Computed values

At the r2SCAN level, CaCSbF [C2/m] shows a V/N of 21.1 Å³/atom.

At the r2SCAN level, BaLaV<sub>4</sub>As<sub>4</sub> [P4/mmm] shows an incompressibility of 74 GPa.

According to r2SCAN, Ta<sub>3</sub>O<sub>4</sub>N [P2<sub>1</sub>/m] has a magnetic moment of 0.00 μB/atom.

According to AMSET (on r2SCAN's bands), Ag2BeSnSe4 [I-4] (light: sun, lifetime: 1, gap: HSE06, bands: semilocal) has a μ<sub>n</sub> in the cell of 487.6 cm2/V·s and a hole drift mobility in the PV cell of 36.9 cm2/V·s.

According to r2SCAN, NiScO<sub>2</sub> [C2/m] has an enthalpy of formation of -2.52 eV/atom.

According to r2SCAN, the (0001) surface of CuZr2N3 [R-3m] has a surface energy σ of 1.33 J/m².

At the r2SCAN level, RbNbO3 [R3m] shows a density of 5.48 g/cm3, a decomposition energy (negative if stable) of 28 meV per atom and a cohesive energy per atom of 5.84 eV/atom.

According to r2SCAN, Li<sub>5</sub>AlSe<sub>4</sub> [P-42m] has an incompressibility of 38 GPa.